crystal & space group & functional & remark & result \\
\hline
Cd₂VGe & P4/mmm, tetragonal & GGA-PBEsol & - & density of states within about 0.2 eV of the Fermi energy 0.945 states/eV per atom; mean Fermi speed 3.170 10⁵ m/s; spin polarization near the Fermi level 57.02 %; maximum local spin moment 1.706 μ_B \\
AuPd & Pm-3m, cubic & MACE-MPA-0 (machine-learned potential) & - & volume 16.9 Å^3/atom \\
HfSnSi₂O₈ & Pmmm, orthorhombic & vdW-DF-cx & doubtful: it includes the strain energy of another functional's geometry & E_f -2.48 eV atom⁻¹ \\
Al₂Ga₃P₂Sb₃ & Imm2, orthorhombic & r²SCAN & - & hole effective mass (harmonic mean over directions) 0.188 mₑ \\